1. strontium-doped Hf$_{0.5}$Zr$_{0.5}$O$_{2}$ in the polar Pca2_1 phase, Sr on 3.12% of cation sites with compensating V_O on 1.56% of O sites, (111) film, -3% biaxial strain, one Zr$_{16}$Hf$_{15}$SrO$_{63}$ SQS: LDA (remark: not checked against measurements) lattice constant a 5.141 Å, unit-cell parameter b 4.954 Å, unit-cell parameter c 4.988 Å
2. ytterbium-doped wurtzite GaN (4.17% of cation sites), σ = 0, single SQS configuration, Ga$_{46}$Yb$_{2}$N$_{48}$: LDA (remark: not checked against measurements) lattice constant a 3.174 Å, unit-cell parameter c 5.160 Å
3. antimony-doped wurtzite AlN (16.7% of cation sites), σ = 0, single SQS configuration, Al$_{40}$Sb$_{8}$N$_{48}$: LDA (remark: not checked against measurements) lattice constant a 3.168 Å, unit-cell parameter c 5.101 Å
4. lanthanum-doped Hf$_{0.5}$Zr$_{0.5}$O$_{2}$ in the polar Pca2_1 phase, La on 6.25% of cation sites with compensating V_O on 1.56% of O sites, (001) film, -2% biaxial strain, one Hf$_{15}$Zr$_{15}$La$_{2}$O$_{63}$ SQS: r²SCAN (remark: not checked against measurements) lattice constant a 5.192 Å, unit-cell parameter b 4.976 Å, unit-cell parameter c 5.193 Å